Calculated properties

amorphous SiO2 with 4.1 OH/nm², H2 adsorbed on a full inhibitor layer of ethanol (bound by EtOH + OH* → C2H5O* + H2O; 3.4 per nm²), 1.45 nm² cell, gas at 10 Pa
functional: transition-state theory on r²SCAN+rVV10
remark: this method missed its lab check on layers' densities and losses; one patch of a glass that a learned potential made; the slab has a lower form
lg θ_eq for molecular adsorption at 250 °C, with no reactions considered: -7.0

amorphous Al2O3 with 7.2 OH per nm², MoCl5 adsorbed on a full inhibitor layer of hexafluoroacetylacetone (enol) (bound by Hhfac + OH* → C5HO2F6* + H2O; 2.7 per nm²), 1.11 nm² cell, gas at 10 Pa
functional: transition-state theory on rev-vdW-DF2//r²SCAN+rVV10
remark: not checked against measurements; one patch of a glass that a learned potential made; the slab has a lower form; with estimated vibrations
lg θ_eq for molecular adsorption at 400 °C, with no reactions considered: -10.5